* Mn3Al3SiGe2 (Fmm2): DFT-PBEsol E<sub>form</sub> -0.33 eV per atom
* Pb<sub>3</sub>Sn<sub>3</sub>S<sub>4</sub>TeSe (Cm, monoclinic): DFT (LDA) (remark: doubtful: it includes the strain energy of another functional's geometry) E<sub>form</sub> -0.47 eV per atom